Simulation summary

PBEsol on r2SCAN geometries predicts that the mean line of the regular Hf atoms 3 to 5.5 Å from the metal in the amorphous HfO2 in a stack of amorphous HfO2/amorphous SiO2 stack sandwiched between TiN(001) electrodes with 1.7 additional oxygen atoms/nm² (remark: one small model of the interface; the frozen core made Hf's shifts 21% too large in test molecules) has a 1σ site-to-site variation in initial-state ΔBE(Hf 4f) of 0.24 eV.